When tetragonal LaCeOs2As2O2 (P4mm, tetragonal) is calculated with r2SCAN meta-GGA, the volume is 17.7 Å3/atom.